| Crystal | Space group | System | Functional | Average volume per atom [Å^3/atom] |
|---|---|---|---|---|
| orthorhombic InGaAlP3 | Imm2 | -1% biaxial strain parallel to (001) | PBE+D3(BJ) | 21.8 |